Simulation summary

CoNi4Cu (P4/mmm) by r2SCAN => resistivity–mean free path product along the worst axis 7.03 ×10⁻¹⁶ Ω m², transport spin polarisation 46 %
Al₄AuGe₂Sc (#166) by r2SCAN => resistivity–mean free path product along the worst axis 88.9 ×10⁻¹⁶ Ω m²
GeSiTi₂Zr₂ (#99) by r2SCAN => resistivity–mean free path product along the worst axis 31.8 ×10⁻¹⁶ Ω m², transport spin polarisation 13 %
Fe₁₄SiV (#65) by r2SCAN => resistivity–mean free path product along the worst axis 15.0 ×10⁻¹⁶ Ω m², transport spin polarisation 46 %
Al₃C₃W₄Y₂ (#15) by r2SCAN => resistivity–mean free path product along the worst axis 31.8 ×10⁻¹⁶ Ω m²
Al₃BaPt (#107) by r2SCAN => resistivity–mean free path product along the worst axis 21.4 ×10⁻¹⁶ Ω m²
Pd5Te6 (C2/m) by r2SCAN => resistivity–mean free path product along the worst axis 16.9 ×10⁻¹⁶ Ω m²
Rh2IrO6 (Pnnm) by r2SCAN => resistivity–mean free path product along the worst axis 51.5 ×10⁻¹⁶ Ω m²